α-cristobalite SiO2(101) with 4.9 single silanols per nm², band of the Si-O stretch of OH bonded to Hf and Si (mixed with the motion of the slab's own bonds; one mode per cell) at the reacting site before the step O-HfCl3* + H2O → O-HfCl2(OH)* + HCl (earlier: HfCl4 binds at O-H and loses Cl as HCl), 1.6 nm² cell
functional: r²SCAN+rVV10
remark: less sure, as it couples to atoms that were held
fraction of the band's vibrational character from the assigned motion: 65 %

β-Si3N4(0001) with 6.0 NH2 and 6.0 NH per nm², band of the wag of NH2 bonded to two Si (mixed with the twist of NH2 bonded to two Si; one mode per cell) at the reacting site after the step N-H* + MoCl5 → N-MoCl4* + HCl, 1.5 nm² cell
functional: r²SCAN+rVV10
remark: the product may have lower forms
fraction of the band's vibrational character from the assigned motion: 78 %

Si(100)-(2×1), with one H on each dimer atom, band of the skeletal bend at N bonded to two C and Hf (mixed with the skeletal bend at Hf bonded to three N and Si; Hf-N stretch of N bonded to two C and Hf; the lower in wavenumber of 2 such; one mode per cell) at the reacting site after the step Si-H* + Hf(NEtMe)4 → Si-Hf(NEtMe)3* + HNEtMe, 1.2 nm² cell
functional: r²SCAN+rVV10
remark: the product may have lower forms
fraction of the band's vibrational character from the assigned motion: 37 %

Ge(100)-(2×1) with 0.5 ML OH and 0.5 ML H (one of each on every dimer, OH all on one side of the row), band of the rock of CH3 bonded to Si (the highest in wavenumber of 3 such; 3 modes per cell) at the reacting site after the step O-H* + SiMe3(NMe2) → O-SiMe3* + HNMe2, cell covering 1.3 square nanometres
functional: r²SCAN+rVV10
remark: the product may have lower forms
fraction of the band's vibrational character from the assigned motion: 78 %

hydroxylated m-HfO2(-111) with 2.3 terminal and 2.3 bridging OH groups per nm², band of the skeletal bend at C bonded to C and three F (mixed with the skeletal bend at Hf bonded to seven O; skeletal bend at C bonded to C and two O; the 4th highest in wavenumber of 4 such; one mode per cell) at the reacting site after the step OH* + CF3COOH → O2CCF3* + H2O, cell covering 1.3 square nanometres
functional: r²SCAN+rVV10
remark: the product may have lower forms
fraction of the band's vibrational character from the assigned motion: 41 %

hydroxylated α-Al2O3(0001), with 15.3 bridging OH per nm², band of the bend of OH bonded to Hf (mixed with the bend of OH bonded to two Al; one mode per cell) at the reacting site after the step O-HfCl3* + H2O → O-HfCl2(OH)* + HCl (earlier: HfCl4 binds at O-H and loses Cl as HCl), 1.4 nm² cell
functional: r²SCAN+rVV10
remark: the product may have lower forms; less sure, as it couples to atoms that were held
fraction of the band's vibrational character from the assigned motion: 53 %